Computed values

A pair made of a Mg dopant on a Zn site and a Mg dopant on a Zn site (MgZn–MgZn) in ZnO (zinc(II) oxide) (charge 0) was studied in r2SCAN meta-GGA (remark: such values missed their lab check, which had only other elements), where its initial-state Zn 2p core-level shift (CLS) in binding energy vs. pristine bulk, mean over 4 atoms 2.8 Å from the defect centre equals 0.02 eV, its initial-state ΔBE(Zn 2p) vs. defect-free crystal (single atom at r = 4.0 Å from defect center) equals 0.02 eV and its initial-state Zn 2p core-level shift (CLS) in binding energy vs. pristine bulk, mean over 2 atoms 4.6 Å from the defect centre equals 0.01 eV.